DFT results

orthorhombic AlGaN2(010) [wurtzite (10-10)] on a rhombohedral iridium trifluoride (10-11) substrate by r2SCAN+rVV10 -> work of separation 1.34 J/m², shortest distance across 1.93 Å, interface dipole -1.63 eV
cubic lead(110) on a cubic TiPtGe(110) substrate by r2SCAN+rVV10 (remark: this method failed a lab check: work of separation) -> work of separation 1.73 J/m²
orthorhombic germanium monosulfide (001) on a cubic rubidium telluride (110) substrate by r2SCAN+rVV10 -> work of separation 0.40 J/m², shortest distance across 2.71 Å, interface dipole 0.93 eV
Cmcm SrSn(010) on F-43m GaSb(111)A by r2SCAN+rVV10 with HSE06 band edges (remark: this method failed a lab check: a barrier's change between two metals on one substrate) -> electron barrier 0.41 eV, hole barrier 0.21 eV
Al0.9375Ga0.0625N/Al0.375Ga0.625N on GaN(0001) by HSE06+SOC (remark: this method failed a lab check: barrier for holes) -> hole barrier from the first layer into the second -0.241 eV
tetragonal molybdenum monoboride (001) on a cubic aluminum phosphide (110) substrate by r2SCAN+rVV10 -> shortest distance across 1.99 Å, interface dipole 0.28 eV
orthorhombic titanium monoboride (001) on an orthorhombic lead zirconate (001) substrate by r2SCAN+rVV10 (remark: this method failed a lab check: work of separation) -> work of separation 3.38 J/m²
platinum diselenide/MoTeS bilayer by r2SCAN+rVV10 with HSE06 band edges (remark: this method failed a lab check: barrier for holes) -> hole barrier from the lower sheet into the upper -0.337 eV
Tl(0001) on Si2N2O(110) (sinoite structure) by r2SCAN+rVV10 (remark: this method failed its lab check) -> work of separation 0.87 J/m², work of adhesion (at most twice the metal's surface energy) 0.87 J/m², contact angle 30 degrees
cubic YAg(110) on a cubic niobium(110) substrate by r2SCAN+rVV10 -> work of separation 2.88 J/m², shortest distance across 2.73 Å, contact potential -1.24 eV
TaNi2 on top of 4H-SiC(000-1) by r2SCAN with HSE06 band edges (remark: this method failed its lab check) -> electron barrier 1.47 eV, hole barrier 1.67 eV
chromium monoboride on top of zinc selenide (001) by r2SCAN with HSE06 band edges (remark: this method failed its lab check) -> electron barrier 1.16 eV, hole barrier 1.13 eV
Fd-3m Ge(110) on I-42d ZnSnP2(110) by r2SCAN+rVV10 (remark: not checked against measurements) -> valence offset (film less substrate) 0.77 eV, conduction offset (film less substrate) -0.16 eV
hexagonal Ti2AlN(0001) on an orthorhombic antimony selenide (101) substrate by r2SCAN+rVV10 (remark: this method failed a lab check: work of separation) -> work of separation 3.05 J/m²
Al in place of Si at the interface of SiO2 on Si(111), abrupt model, 1.95×10¹⁴ per cm² by DFT-r2SCAN (remark: a nearly equal site gives another shift; includes band bending; a lone dopant may differ; an idealized interface; this method failed its lab check) -> potential step from the dopant (rise of SiO2's bands against Si's) 1.75 eV
yttrium dicarbide on top of AlGaAs2(001) by DFT-r2SCAN -> interface energy 0.39 J/m²
tetragonal PaAs2(001) on a hexagonal rhenium(10-10) substrate by r2SCAN+rVV10 -> work of separation 3.33 J/m², shortest distance across 2.50 Å, contact potential -0.09 eV
Pm-3m HoMg(100) on P4/nmm SrHCl(001) by r2SCAN+rVV10 (remark: this method failed a lab check: work of separation) -> work of separation 0.53 J/m²
tetragonal Ba4As2O(001) on a cubic magnesium selenide (100) substrate by r2SCAN+rVV10 -> work of separation 0.50 J/m², shortest distance across 2.59 Å, interface dipole -1.12 eV
hexagonal manganese arsenide (10-10) on a tetragonal BaCu2O2(001) substrate by r2SCAN+rVV10 -> shortest distance across 1.88 Å, interface dipole 1.91 eV
terbium on top of zinc selenide (110) by DFT-r2SCAN -> interface energy -2.98 J/m²
cubic magnesium silicide (110) deposited on rhombohedral nickel bromide (0001) by r2SCAN+rVV10 with HSE06 band edges -> valence offset (film less substrate) 2.11 eV, conduction offset (film less substrate) -0.63 eV
cubic copper(I) chloride (100) deposited on tetragonal hafnium oxide (100) by r2SCAN+rVV10 with HSE06 band edges -> valence offset (film less substrate) 3.41 eV, conduction offset (film less substrate) -0.53 eV
orthorhombic platinum dioxide (100) on a cubic zinc selenide (110) substrate by r2SCAN+rVV10 -> work of separation 1.31 J/m², shortest distance across 1.91 Å, interface dipole 1.35 eV
F-43m AlAs(110) on I-42d ZnSnP2(110) by r2SCAN+rVV10 (remark: not checked against measurements) -> valence offset (film less substrate) -0.22 eV, conduction offset (film less substrate) 0.16 eV
cubic cadmium sulfide (110) deposited on tetragonal barium calcium tungstate (112) by r2SCAN+rVV10 with HSE06 band edges -> valence offset (film less substrate) 1.46 eV, conduction offset (film less substrate) -0.67 eV
cubic cesium bromide (110) deposited on cubic barium selenide (100) by r2SCAN+rVV10 with HSE06 band edges -> valence offset (film less substrate) -1.54 eV, conduction offset (film less substrate) 1.35 eV
orthorhombic scandium monogermanide (111) on a hexagonal titanium monoselenide (10-10) substrate by r2SCAN+rVV10 -> work of separation 1.23 J/m², shortest distance across 2.49 Å, contact potential 0.21 eV
cubic zinc gallate (100) deposited on tetragonal zinc tin phosphide (100) by r2SCAN+rVV10 with HSE06 band edges -> valence offset (film less substrate) -2.53 eV, conduction offset (film less substrate) 0.18 eV
cubic carbon(110) on an orthorhombic molybdenum trioxide (100) substrate by r2SCAN+rVV10 -> shortest distance across 1.39 Å
cubic platinum(111) on a hexagonal pentatitanium trisilicide (0001) substrate by r2SCAN+rVV10 -> work of separation 5.68 J/m², shortest distance across 2.42 Å, contact potential 2.57 eV
largely disordered CaMg on amorphous HfO2 with 4.5 O/nm² between them by DFT-r2SCAN (remark: a learned potential made the glass) -> work function of the parted electrode 3.137 eV